Computed values

compound  system  method  remark  result
clean InSb (110) facet  reaction Sb(CH3)3(g) → Sb(CH3)2* + CH3* (dissociative adsorption; Sb(CH3)2 goes to the Sb atom and CH3 to the In atom) at two bonded surface atoms (bare In and bare Sb), A = 1.80 nm² per surface cell  r2SCAN+rVV10  -  Bader atomic charge Q(In) of the reacting atom in the transition-state structure 0.58 e; Bader atomic charge Q(C) of the reacting atom in the transition-state structure -0.35 e
otherwise clean InN(10-10) surface  reaction H* + H* → H2(g) (recombinative desorption) at two top atoms that face each other across a trough (In-H and N-H), A = 1.61 nm² per surface cell  r2SCAN+rVV10  -  Bader atomic charge Q(In) of the reacting atom in the transition-state structure 1.48 e; Bader atomic charge Q(N) of the reacting atom in the transition-state structure -1.43 e
bare InAs(110) slab  etch step *AsH + HF(g) → F (on 1 In) + *AsH-H (HF splitting its H-F bond; once the site has reacted with 1 HF), simulation cell of 1.57 nm²  r2SCAN+rVV10  the saddle covers only a later part of the step; charges from the smooth valence density  atoms-in-molecules charge on the reacting indium atom in the transition structure 1.23 e; atoms-in-molecules charge on the reacting arsenic atom in the transition structure -0.14 e; atoms-in-molecules charge on the reacting fluorine atom in the transition structure -0.72 e; atoms-in-molecules charge on the reacting hydrogen atom in the transition structure 0.20 e